First-principles data

ScAlN2 (#115) / HSE06 / calculated E_gap: 3.41 eV
tetragonal BaO2 (I4/mmm), +1.5% shear strain between [110] and [001] / HSE06@PBE / calculated E_gap: 3.95 eV